Calculated properties

Calculations on the barium strontium palladium phosphide BaSrPd3P3 in Immm with r²SCAN yield a plasma energy of 3.06 eV, an rms Fermi velocity ⟨v_F²⟩^(1/2) of 4.98 ×10⁵ m/s, a resistivity–mean free path product (ρλ) of 28.1 ×10⁻¹⁶ Ω m², a minimum plasma frequency of 1.78 eV, a maximum Drude plasma frequency of 3.77 eV and a product of resistivity and electron mean free path along the most favourable axis of 19.9 ×10⁻¹⁶ Ω m².
With r²SCAN, we obtain for TiRh2 in Pnma a plasma energy of 2.21 eV, an rms Fermi velocity ⟨v_F²⟩^(1/2) of 2.34 ×10⁵ m/s, a resistivity–mean free path product (ρλ) of 26.7 ×10⁻¹⁶ Ω m², a minimum plasma frequency of 2.00 eV, a maximum Drude plasma frequency of 2.37 eV and a product of resistivity and electron mean free path along the most favourable axis of 23.3 ×10⁻¹⁶ Ω m².
Calculations on intermetallic Sc3MgIr8 in P3m1 with r²SCAN yield a plasma energy of 2.34 eV, an rms Fermi velocity ⟨v_F²⟩^(1/2) of 2.97 ×10⁵ m/s, a resistivity–mean free path product (ρλ) of 29.1 ×10⁻¹⁶ Ω m², a minimum plasma frequency of 2.22 eV, a maximum Drude plasma frequency of 2.39 eV and a product of resistivity and electron mean free path along the most favourable axis of 28.1 ×10⁻¹⁶ Ω m².
Calculations on intermetallic TiNi2Pd3 in Cmmm with r²SCAN yield a plasma energy of 3.90 eV, an rms Fermi velocity ⟨v_F²⟩^(1/2) of 3.18 ×10⁵ m/s, a resistivity–mean free path product (ρλ) of 12.3 ×10⁻¹⁶ Ω m², a minimum plasma frequency of 3.13 eV, a maximum Drude plasma frequency of 4.37 eV and a product of resistivity and electron mean free path along the most favourable axis of 9.52 ×10⁻¹⁶ Ω m².
Calculations on TiCuSi in Pnma with r²SCAN yield a plasma energy of 2.66 eV, an rms Fermi velocity ⟨v_F²⟩^(1/2) of 2.55 ×10⁵ m/s, a resistivity–mean free path product (ρλ) of 18.7 ×10⁻¹⁶ Ω m², a minimum plasma frequency of 2.29 eV, a maximum Drude plasma frequency of 3.20 eV and a product of resistivity and electron mean free path along the most favourable axis of 13.2 ×10⁻¹⁶ Ω m².
Calculations on Pd6Pt2Cu in C2/m with r²SCAN yield a plasma energy of 5.40 eV, an rms Fermi velocity ⟨v_F²⟩^(1/2) of 3.65 ×10⁵ m/s, a resistivity–mean free path product (ρλ) of 7.39 ×10⁻¹⁶ Ω m², a minimum plasma frequency of 4.78 eV, a maximum Drude plasma frequency of 5.98 eV and a product of resistivity and electron mean free path along the most favourable axis of 6.53 ×10⁻¹⁶ Ω m².
With r²SCAN, we obtain for Mg2Co in Fddd a plasma energy of 4.31 eV, an rms Fermi velocity ⟨v_F²⟩^(1/2) of 6.62 ×10⁵ m/s, a resistivity–mean free path product (ρλ) of 20.1 ×10⁻¹⁶ Ω m², a minimum plasma frequency of 3.96 eV, a maximum Drude plasma frequency of 4.48 eV and a product of resistivity and electron mean free path along the most favourable axis of 19.2 ×10⁻¹⁶ Ω m².
Calculations on intermetallic Mg2Ir2In in Immm with r²SCAN yield a plasma energy of 3.93 eV, an rms Fermi velocity ⟨v_F²⟩^(1/2) of 5.88 ×10⁵ m/s, a resistivity–mean free path product (ρλ) of 21.0 ×10⁻¹⁶ Ω m², a minimum plasma frequency of 2.49 eV, a maximum Drude plasma frequency of 5.12 eV and a product of resistivity and electron mean free path along the most favourable axis of 15.3 ×10⁻¹⁶ Ω m².
Calculations on InRh4S8 in F-43m with r²SCAN yield a plasma energy of 1.37 eV, an rms Fermi velocity ⟨v_F²⟩^(1/2) of 1.37 ×10⁵ m/s and a resistivity–mean free path product (ρλ) of 39.0 ×10⁻¹⁶ Ω m².
Calculations on intermetallic Gd3Os in Pnma with r²SCAN yield a plasma energy of 1.47 eV, an rms Fermi velocity ⟨v_F²⟩^(1/2) of 1.85 ×10⁵ m/s, a resistivity–mean free path product (ρλ) of 46.3 ×10⁻¹⁶ Ω m², a minimum plasma frequency of 1.29 eV, a maximum Drude plasma frequency of 1.61 eV and a product of resistivity and electron mean free path along the most favourable axis of 40.8 ×10⁻¹⁶ Ω m².
With r²SCAN, we obtain for intermetallic Ag9InAl2 in P4/mmm a plasma energy of 7.84 eV, an rms Fermi velocity ⟨v_F²⟩^(1/2) of 12.0 ×10⁵ m/s, a resistivity–mean free path product (ρλ) of 9.97 ×10⁻¹⁶ Ω m², a minimum plasma frequency of 7.69 eV, a maximum Drude plasma frequency of 7.91 eV and a product of resistivity and electron mean free path along the most favourable axis of 9.84 ×10⁻¹⁶ Ω m².
Calculations on ErRh2Ge2 in I4/mmm with r²SCAN yield a plasma energy of 4.13 eV, an rms Fermi velocity ⟨v_F²⟩^(1/2) of 4.75 ×10⁵ m/s, a resistivity–mean free path product (ρλ) of 16.0 ×10⁻¹⁶ Ω m², a minimum plasma frequency of 3.48 eV, a maximum Drude plasma frequency of 5.20 eV and a product of resistivity and electron mean free path along the most favourable axis of 11.2 ×10⁻¹⁶ Ω m².
With r²SCAN+rVV10, we obtain for the ytterbium manganese antimonide YbMn2Sb2 in P-3m1 a plasma energy of 0.47 eV, an rms Fermi velocity ⟨v_F²⟩^(1/2) of 1.43 ×10⁵ m/s, a resistivity–mean free path product (ρλ) of 345 ×10⁻¹⁶ Ω m², a minimum plasma frequency of 0.37 eV, a maximum Drude plasma frequency of 0.51 eV and a product of resistivity and electron mean free path along the most favourable axis of 300 ×10⁻¹⁶ Ω m².
With r²SCAN, we obtain for the samarium magnesium germanide Sm2MgGe2 in P4/mbm a plasma energy of 2.48 eV, an rms Fermi velocity ⟨v_F²⟩^(1/2) of 4.38 ×10⁵ m/s, a resistivity–mean free path product (ρλ) of 36.8 ×10⁻¹⁶ Ω m², a minimum plasma frequency of 2.17 eV, a maximum Drude plasma frequency of 2.99 eV and a product of resistivity and electron mean free path along the most favourable axis of 25.1 ×10⁻¹⁶ Ω m².
With r²SCAN, we obtain for BaRh12B6 in R-3m a plasma energy of 3.13 eV, an rms Fermi velocity ⟨v_F²⟩^(1/2) of 2.48 ×10⁵ m/s, a resistivity–mean free path product (ρλ) of 14.1 ×10⁻¹⁶ Ω m², a minimum plasma frequency of 2.90 eV, a maximum Drude plasma frequency of 3.55 eV and a product of resistivity and electron mean free path along the most favourable axis of 12.1 ×10⁻¹⁶ Ω m².
With r²SCAN, we obtain for the calcium gold gallium germanide Ca2Au3Ga4Ge in P-4m2 a plasma energy of 5.22 eV, an rms Fermi velocity ⟨v_F²⟩^(1/2) of 7.54 ×10⁵ m/s, a resistivity–mean free path product (ρλ) of 14.1 ×10⁻¹⁶ Ω m², a minimum plasma frequency of 4.03 eV, a maximum Drude plasma frequency of 5.73 eV and a product of resistivity and electron mean free path along the most favourable axis of 11.9 ×10⁻¹⁶ Ω m².